First-principles data

## a free-standing (001) film of 6 cation layers cut from monoclinic (P21/c) Hf0.5Zr0.5O2, Hf and Zr in alternate planes, with 4 H2O taken up on each face per 27 Å² cell
HSE06 on r²SCAN+rVV10 geometries results
remark: not checked against measurements
energy measured from the monoclinic (P21/c) bulk and a reservoir of free H2O at 0 K: -188.3 meV per cation

## monoclinic HfO2 (space group P21/c), C on O's site next to La on Hf's site, charge +3, at a 3-fold site of O, C1 symmetry, local vibrational mode: the 3rd highest of 3
r²SCAN results
remark: its lab check passed, but had no case like this; may lie within the host's longitudinal optical band
harmonic wavenumber ν̃: 854 cm-1
vibrational frequency in the harmonic approximation with the defect's C labelled as ¹³C rather than ¹²C: 850 cm-1

## anatase TiO2 (space group I41/amd), Mg on Ti's site next to interstitial H, charge 0, spin 1/2, about Cs symmetry
HSE results
remark: this charge is never the stable one
total hydrogen spin population: 0.00 electrons
total magnesium spin population: 0.00 electrons
total oxygen spin population: 1.06 electrons
total titanium spin population: -0.06 electrons

## bare β-Si3N4(0001), F atom (bonded to Si of the surface; one of 2 alike) of reacted F2 (split into 2 × F (on Si)), coverage 0.67 per nm²
PBEsol ΔSCF on r²SCAN+rVV10 geometries results
remark: its lab check passed, but had no case like this; the surface is metastable, as it has a lower form; other products may be lower
F 1s binding energy (referenced to the vacuum level of the adsorbate-free surface, calibrated to one measured line): 690.94 eV

## α-PdCl2(110), reaction Pd(hfac)* + Cl* → Pd vacancy + PdCl(hfac)(g) at a top Pd atom (originally bonded to 4 Cl), surface area of 1.55 nm² per cell
r²SCAN+rVV10 results
remark: not checked against measurements
E_des(etch product): 3.63 eV

## low quartz (SiO2), Hf-S pair (Hf_{Si}–S_{O}), energetically preferred configuration in each charge state
HSE results
remark: not checked against measurements
ΔE^f (q = 0, hydrostatic, ΔV/V0 = -1.5%): 138 meV
ΔE^f (q = 0, hydrostatic, ΔV/V0 = +1.5%): -134 meV
change in defect formation energy at -2% biaxial strain in the (001) plane for charge state 0: 352 meV
change in defect formation energy at +2% biaxial strain in the (001) plane for charge state 0: -335 meV
formation energy at -1% strain under [100] uniaxial stress relative to the unstrained crystal, charge state 0, energetically most favourable orientation: 16 meV
formation energy at +1% strain under [100] uniaxial stress relative to the unstrained crystal, charge state 0, energetically most favourable orientation: -121 meV

## aqueous-phase [Au(C2H3O2)2(H2O)2]+, square planar, singlet, ligand bound by 2 carboxyl O; ligand, in any protonation state: acetate
ωB97M-V/SMD//B3LYP-D4 with no outer waters results
IAO net charge q(Au): 1.51 e
mean intrinsic atomic orbital charge per acetate ligand: -0.42 e
mean IAO charge of the aqua ligands: 0.16 e
most positive IAO partial charge among the hydrogen atoms: 0.457 e

## Pt segregant at the O-terminated Cu(111)/SiO2(0001) coincidence interface (SiO2 as α-quartz), substituting on the most open Cu site, one solute atom per 0.66 nm², matched at 4:1 surface cells, rotated by 0°, SiO2 strained by 2.8% and 2.8%
r²SCAN results
remark: not checked against measurements; an idealized interface, with no sites tried inside the SiO2
E_seg vs. substitutional solute in bulk Cu (E_seg < 0: segregation favored): 1.57 eV

## ZnS (space group No. 216), In substituting for Zn at an intrinsic stacking fault (ISF) on (111), net charge +1 e
r²SCAN results
Bader charge on In at the site closest to the fault plane: 1.37 e
nearest-neighbor distance of In on the site nearest the fault plane: 2.463 Å
Bader charge of In far from the fault: 1.36 e
In nearest-neighbour distance far from the fault plane: 2.462 Å

## α-TeO2, Pt atom occupying a Te lattice site
DD-RSH-CAM results
remark: this charge state isn't settled
closest platinum–oxygen distance, charge state +4: 1.87 Å
displacement of Pt from the lattice site in charge state +4: 0.86 Å
closest platinum–oxygen distance, charge state +3: 1.88 Å
displacement of Pt from the lattice site in charge state +3: 0.92 Å
closest platinum–oxygen distance, charge state 0: 1.81 Å
displacement of Pt from the lattice site in charge state 0: 0.49 Å

## rhombohedral BaTiO3, Nb atom occupying a Ti lattice site
r²SCAN with HSE06 band edges + a polaron self-interaction correction results
remark: less sure for a partly filled d or f shell; the host's gap is unsure; this method missed its lab check
ε(+1/0) − Ev: 3.52 eV
Ec − ε(+1/0): 0.44 eV

## HfO2/Si(001) interface, O atom (bonded to 3 Hf at 2.02 to 2.07 Å; 3.2 Å from the defect's centre; 3.6 Å into the amorphous HfO2 from the interface) at a Si dangling bond (backed by two Si and one O) with added NH2 (charge 0; 0.4 Å into the amorphous HfO2 from the interface) in a stack
HSE06 ΔSCF results
remark: atoms' shifts narrowly missed their lab check; one small model of the interface
O 1s BE shift (reference: mean peak position inside the amorphous HfO2, defect absent): -0.46 eV

## hexagonal La2O3 (space group No. 164), Ge-Si pair (Ge_{La}–Si_{La}), charge -1, spin 1/2, about C1 symmetry, nucleus: O with 1 Ge at 1.91 Å and 3 La at 2.42 to 2.50 Å, 1.91 Å from the atom with the most spin
HSE results
remark: this charge is never the stable one
p-projected spin magnetization within the atom's PAW sphere: 0.032 electrons

## amorphous In-Ga oxide (In:Ga = 1:5), O atom (neighbours Ga at 1.94 Å (which has 5 O), Ga at 1.95 Å (5 O), In at 2.19 Å (6 O), In at 2.41 Å (5 O)), defect-free, quenched sample 1, 1 eV broadening, energy scale calibrated to ZnO's measured peak
r²SCAN with a full core hole results
remark: such values missed their lab check; a learned potential made the glass
oxygen K-edge XAS onset (0.25 Mb cross-section threshold): 532.19 eV
E_centroid (O K-edge XAS, 528–548 eV): 538.71 eV
E_peak (O K-edge XAS, peak 1 of 3): 534.0 eV
O K-edge photoabsorption peak location (no. 2 of 3): 536.8 eV
position of the 3rd of 3 oxygen K-edge X-ray absorption peaks: 541.5 eV

## clean RuAl(110), surface Ru atom (bonded to 6 Al and 4 Ru, and to 2 C and Co of the adsorbate; 0.2 Å above the adsorbate-free surface's top heavy atom; one of 2 alike) beside intact adsorbed CoCp2, adsorbate coverage of 1.00 per nm²
RPBE ΔSCF on r²SCAN+rVV10 geometries results
remark: its lab check passed, but had no case like this; partly dissociated, with a bond stretched by over 18%; may be in another magnetic state; at best metastable, as a reacted form is lower
Ru 3d5/2 BE shift from the substrate signal: 0.34 eV

## pristine β-Ga2O3(010), C atom (in CH3; bonded to 3 H, and to Ga of the surface) of reacted AlMe2Cl (split into CH3AlCl (on Ga and O) and CH3 (on Ga)), adsorbate coverage of 0.73 per nm²
r²SCAN ΔSCF on r²SCAN+rVV10 geometries results
remark: not checked against measurements; the surface is metastable, as it has a lower form; other products may be lower
C 1s photoelectron binding-energy shift ΔEb, taking C bonded to 3 H and Al in gaseous AlCl(CH3)2 as zero: -0.79 eV
ΔEIS(C 1s) vs. C bonded to 3 H and Al in gaseous AlMe2Cl: 0.61 eV
C 1s core-level shift, final-state (screening) term, referenced to C bound to 3 H and Al in gaseous Al(CH3)2Cl: -1.40 eV

## SiH3SiH2SiH2* on Mo3Si(110) (Si-terminated) with 8.9 Cl per nm² pre-adsorbed, in-plane cell area 1.35 nm²
RPBE//rev-vdW-DF2 results
remark: the same calculation in rev-vdW-DF2 missed its lab check on clean surfaces; the surface itself rearranges; the layer rearranges into a higher form than its reference, and a lower one may exist; an adsorbed state may be short-lived; an adsorbate has partly split
ΔΔE_ads vs. clean surface (positive = weaker binding): 2.60 eV

## Ru (space group No. 225), compression ∥ [110], all other σij = 0
RPBE results
compressive load per unit instantaneous area at 0.8% axial shortening: 3.77 GPa
compressive load per unit instantaneous area at 2% axial shortening: 9.92 GPa
compressive load per unit instantaneous area at 4% axial shortening: 21.5 GPa
compressive load per unit instantaneous area at 6% axial shortening: 35.3 GPa

## c-In2O3, Ga-vacancy pair (Ga_{In}–V_{In}), first In site 6-coordinate by O, mean 2.19 Å, second In site 6-coordinate by O, mean 2.19 Å, spin-only moments 1 μB (charge 0) and 0 μB (charge -1)
HISS + one-dimensional multiphonon theory with HSE06 coupling results
remark: such values missed their lab check badly, and real capture can be far faster
direct nonradiative multiphonon electron capture cross section at room temperature, initial charge state 0: 1.9e-17 cm²

## amorphous In-Ga-Zn-O (In:Ga:Zn = 1:4:1), O atom (neighbours Ga at 1.91 Å (which has 5 O), Zn at 1.92 Å (4 O), In at 2.44 Å (6 O)), undefected host, quenched structure no. 3, broadening width 1 eV, energies corrected to reproduce the experimental peak in ZnO
r²SCAN with half a core hole results
remark: not checked against measurements; a learned potential made the glass
O K-edge XAS peak cross-section (1st of 4 peaks): 1.33 Mb
maximum cross-section σ_max of O K-edge absorption peak 2 of 4: 0.82 Mb
O K-edge XANES intensity at the top of peak 3 of 4 (as a cross section): 0.72 Mb
photoabsorption cross-section σ at O K-edge peak 4 of 4: 0.56 Mb

## a-GaZnO (Ga:Zn = 1:1), O atom (bonded to 1 Ga and 2 Zn; 3.79 Å from the defect) at interstitial H (charge -1; as a hydroxyl; nearest metals Zn at 2.4 Å, Zn at 2.4 Å, Zn at 2.5 Å, Zn at 2.6 Å and Ga at 2.7 Å)
r²SCAN results
remark: not checked against measurements; a learned potential made the glass; metals trap two of the electrons; includes a lasting rearrangement of the glass; without the cell's charged background, about 0.2 eV higher per unit of positive charge; with the core hole its sign may differ
initial-state O 1s core-level binding energy shift relative to the O average in the defect-free film: -0.28 eV
initial-state chemical shift of the O 1s XPS binding energy from the same atom's defect-free value: 0.06 eV

## a parallel bilayer of CdI2-type CaCl2 midway between AbC AbC and AbC BcA stacking, sites lettered from the bottom, anions in capitals
DFT-LDA results
remark: not checked against measurements
relative stacking energy (AbC AbC taken as zero): 8.88 meV per unit cell
interlayer gap Δz between the interfacial atomic planes: 2.935 Å

## near-interfacial V_O defect containing 2 added F atoms, a-La2O3 on a-SiO2, d_int = 1.8 Å (in a-La2O3, from interface #1)
HISS results
remark: one site in one model; includes a wider rearrangement of the stack; involves a charge at which the stack's own anions bond to each other; the same calculation in HSE06 missed its lab check
(+2/0) charge transition level above the a-La2O3 VBM: 2.10 eV

## SiH3SiH2(ads) → SiH3(ads) + SiH2(ads) on NiSi(010) (Ni–Si termination, axis order b < a < c)
harmonic transition-state theory on RPBE//rev-vdW-DF2 results
remark: a pose with a barely broken bond is lower; further bonds break past the saddle
log10 of the backward rate constant in site⁻¹ s⁻¹ at 300 °C and unit coverages: 6.4

## baddeleyite (ZrO2), N-N pair (N_{O}–N_{O}), charge +1, spin 1/2, on the O site with 3 Zr at a mean 2.09 Å and the O site with 3 Zr at a mean 2.09 Å, about C1 symmetry, nucleus: O with 4 Zr at 2.16 to 2.28 Å, 5.09 Å from the atom with the most spin
PBEsol on HSE06 geometries results
isotropic hyperfine parameter a for ¹⁷O: -6.36 MHz
A_dip(¹⁷O) (A∥ = A_iso + 2A_dip): -1.43 MHz
¹⁷O quadrupole coupling constant: -0.89 MHz
Voronoi spin population of the atom: 0.010 electrons

## reaction N2H4* → 2 NH2* on Rh(111) precovered with 2.5 Me-amd per nm², 1.57 nm² cell, Me-amd: N,N'-dimethylacetamidinate
harmonic transition-state theory on RPBE//rev-vdW-DF2 results
remark: any barrier to entering the layer is left out
log10 of the reactive sticking probability at 300 °C, assuming no blocking by the layer: -9.9

## Mo2C (space group No. 60), chromium impurity atoms dissolved, element-rich limits at μi = μi(pure element) or where a vacancy formation energy reaches zero, other compounds neglected
RPBE on r²SCAN geometries results
remark: the same calculation in r2SCAN missed its lab check
activation energy for Mo-vacancy-mediated diffusion at equilibrium under Mo-rich conditions, referenced to the most stable site: 4.92 eV
activation energy for Mo-vacancy-mediated diffusion at equilibrium under C-rich conditions, referenced to the most stable site: 4.65 eV

## a-GaZnO (Ga:Zn = 2:1), Zn atom (bonded to 4 O; 3.98 Å from the defect) at an O vacancy holding one H (charge +1; as H on metal; the missing O was bonded to 2 Ga and 1 Zn; nearest metals Ga at 1.7 Å, Zn at 1.8 Å, Ga at 3.0 Å, Zn at 3.3 Å and Ga at 3.5 Å)
LAK on r²SCAN geometries results
remark: such values missed their lab check; a learned potential made the glass
⁶⁷Zn NMR quadrupolar coupling parameter C_Q: 15.8 MHz

## Si(100)-(2×1) with two H atoms per dimer, one at each end, V atom (in C6H18N3V; bonded to 3 N, and to Si of the surface) of the adsorbed product of the step Si-H* + V(NMe2)4 → Si-V(NMe2)3* + HNMe2, adsorbate coverage of 0.85 per nm²
PBEsol ΔSCF on r²SCAN+rVV10 geometries results
remark: its lab check passed, but had no case like this; its calibration, in a metal, may not carry over; the product may have lower forms; about the mean of a spin-split line; less sure for a transition metal in a compound
V 2p3/2 binding energy (referenced to the vacuum level of the adsorbate-free surface, calibrated to one measured line): 518.27 eV

## corundum (Al2O3), Ga-La pair (Ga_{Al}–La_{Al}), charge -1, spin 1/2, about C1 symmetry, nucleus: O with 3 Al at 1.84 to 1.97 Å, 2.28 Å from the atom with the most spin
r²SCAN on HSE06 geometries results
remark: this charge is never the stable one
¹⁷O quadrupole coupling constant: 2.77 MHz
Voronoi spin population of the atom: 0.035 electrons

## amorphous SiO2 on amorphous InGaZnO4, O vacancy with added S (charge +6; 2.8 Å into the amorphous InGaZnO4 from the interface; nearest its centre are S at 0.0 Å, O at 1.5 Å and O at 1.5 Å) in a stack
PBEsol on HSE06 geometries results
remark: atoms' shifts narrowly missed their lab check; one small model of the interface; includes a wider rearrangement of the stack; an unsure alignment; atoms move off their sites; the passivant doesn't stay bonded at the defect
initial-state contribution to the defect-induced O 1s binding-energy shift ΔEB of an individual atom 1.5 Å from the defect center (algebraically lower of 2 distinct shifts at that distance): 1.67 eV
defect-induced initial-state O 1s binding-energy shift for one atom 1.5 Å from the defect center (higher-valued of 2 site types at that distance): 1.74 eV
initial-state O 1s binding energy shift due to the defect, for a single atom 1.6 Å from the defect centre: 2.10 eV
initial-state Zn 2p binding energy shift due to the defect, for a single atom 3.1 Å from the defect centre: 0.49 eV
initial-state Ga 2p binding energy shift due to the defect, for a single atom 3.1 Å from the defect centre: 1.23 eV
initial-state O 1s binding energy shift due to the defect, for a single atom 3.2 Å from the defect centre: -0.32 eV

## a-In-Ga-Sn-O (In:Ga:Sn = 1:1:1) containing an H_i defect, q = -1, hydroxyl, r(O–Sn) = 2.13 Å, r(O–In) = 2.27 Å, r(H···O) = 2.67 Å for the next-nearest O
r²SCAN results
remark: a learned potential made the glass; this method's wavenumbers just missed their lab check
ν_O-H (harmonic): 3686 cm-1
R_O-H: 0.969 Å
H Bader charge: 0.56 e